Simulation summary

formula, symmetry, case, method, remark, εs, measured
SrMg2P2O8, R-3, -, DFT-r2SCAN, -, 10.8, -
PbZnSeTe, Cc, -, DFT-PBEsol, doubtful, 29.6, -
NaLi2Nb3O6, Cm, -, DFT-PBEsol, -, 14.6, -
ilmenite-type ZnGeO3, R-3, +1.5% biaxial strain in the (11-20) plane, DFT-PBEsol, -, 16.5, -
LiRhS2, P-3m1, -, DFT-PBEsol, doubtful, 19.0, -
Ca4AsSeSCl, I-4m2, uniaxial strain ε = +0.5% along [100], DFT-PBEsol, doubtful, 13.3, -
K2S, Pnma, -, DFT-PBEsol, -, 9.3, -
LiAgAl2Se3Te, P1, -, DFT-r2SCAN, -, 8.0, -
hexagonal delafossite YCuO2, -, -, DFT-PBEsol, -, 11.0, -
RbK4AgO2Te, P4/mmm, -, DFT-PBEsol, -, 7.4, -
KCaI2Br, P1, -, DFT-r2SCAN, -, 5.8, -
MgBiS2Br, C2/m, -, DFT-PBEsol, -, 23.2, -
Li5PS, P4/mmm, -, DFT-PBEsol, -, 14.6, -
InAl4Sb5, Cm, -, DFT-r2SCAN, -, 12.4, -
Ba2BeN2, I4/mmm, uniaxial strain ε = +1.5% along [100], DFT-PBEsol, doubtful, 48.4, -
GaAlN2, P4/mmm, -1.5% uniaxial strain along [100], DFT-PBEsol, -, 30.0, -
YGaF6, Fm-3m, "(001)-plane biaxial strain: +2%, cell clamped out of plane", DFT-r2SCAN, -, 6.0, -
ScAlN2, R-3m, 12 GPa, DFT-PBEsol, -, 27.4, -
Cs3Rb3H3Br2Cl, Cm, -, DFT-r2SCAN, -, 6.6, -
BaCaIn2Al2Te8, P422, -, DFT-r2SCAN, -, 12.3, -
SiN, Pnnm, -, DFT-r2SCAN, -, 7.8, -
FrGaO2, I-42d, -1.2% (001) biaxial strain, r²SCAN+D3(BJ)-ATM, -, 13.2, -
Fr2Li3IBr4, Cm, -, DFT-PBEsol, -, 8.8, -
fergusonite LaNbO4, C2/c, "+1.6% [001] uniaxial strain, lateral dimensions fixed", DFT-PBEsol, -, 25.5, "unstrained LaNbO4 (C2/c): static permittivity 20 (ceramic, at microwave frequency)"